First-principles data

We ran vdW-DF3-opt2 on 3R-molybdenum ditelluride and found that its magnetic moment is 0.00 Bohr magnetons per atom. When tetragonal LiSr₂NTe (space group P4/mmm) is calculated with HSE06 hybrid DFT, the calculated Eg^dir is 0.95 eV, the mass density is 4.55 g/cm3 and the energy relative to the most stable decomposition products is 40 meV/atom. We ran PBE linear response on cubic Co₃PdN (space group Pm3̄m) (transition: Curie) and found that its paramagnetic Curie temperature θp from linear-response theory is 1103 K. We ran r²SCAN+rVV10 on rhombohedral In₄Sn (space group R3̄m) and found that its current spin polarization (I_maj − I_min)/(I_maj + I_min) is 0.0 %. When tetragonal LiSrH₂F (space group P4mm) is calculated with r2SCAN meta-GGA, the highest Γ-point phonon frequency without LO–TO splitting is 1194 cm⁻¹, the strongest IR peak wavenumber is 626 cm⁻¹, the strongest IR peak intensity normalized to the sum of all IR intensities is 50 %, the IR intensity of the strongest mode is 3040 km/mol per formula unit and the volume-normalized sum of all IR mode intensities is 109.40 km/mol per Å³. We ran r2SCAN meta-GGA on triclinic SnI₂Cl₆ (space group P1̄) (element: Sn) and found that its span of ¹¹⁹Sn chemical isomer shifts among the tin sites is 0.00 mm/s and its ¹¹⁹Sn quadrupole splitting is 1.62 mm/s. We ran r2SCAN meta-GGA on hexagonal Hf₃NiZn₃Ga₂ (space group P6̄2m) and found that its mass density is 10.71 g/cm3, its E_coh per atom is 4.27 eV/atom and its DOS at EF is 0.269 per eV per atom. We ran r2SCAN meta-GGA on orthorhombic mercurous molybdate (space group Cmcm) and found that its mass density is 6.86 g/cm3, its energy relative to the most stable decomposition products is 11 meV/atom and its E_coh per atom is 3.93 eV/atom. When orthorhombic silver bromide (space group Cmcm) is calculated with r²SCAN+rVV10, averaged at 300 K, the avg. mh* is 0.87 m_e. When AgBr (Fm-3m) is measured, the hole mass is 1.71 m_e (single crystal, polaron mass; one of two values from band anisotropy, cyclotron resonance). We ran r2SCAN meta-GGA on BaCaZnP2 (space group Cmc21) and found that its formation energy per atom is -1.16 eV/atom. We ran r2SCAN meta-GGA on orthorhombic Li₂YInO₄ (space group Imm2) and found that its formation energy per atom is -2.52 eV/atom. When tetragonal copper(I) iodide is calculated with r²SCAN+rVV10, the mass density is 6.06 g/cm3, the energy relative to the most stable decomposition products is 27 meV/atom and the E_coh per atom is 2.96 eV/atom. Measurements on CuI (F-43m) find a cohesive energy of 2.66 eV per atom (heats of formation). Measurements on CuI (marshite, F-43m) find a density of 5.62 g/cm³ (298 K). When cubic Cs₂AgCoF₆ (space group Fm3̄m) is calculated with HSE06 hybrid DFT, the calculated Eg^dir is 4.51 eV. When hexagonal boron triiodide (space group P6₃/mmc) is calculated with r²SCAN+rVV10, the magnetic moment is 0.00 Bohr magnetons per atom. When KLi2LaF6 (space group P4/mmm) is calculated with r2SCAN meta-GGA, the formation energy per atom is -3.64 eV/atom. When triclinic NbSe₂S₂ (space group P1̄) is calculated with r²SCAN+rVV10, the electron band mass is 0.60 m_e.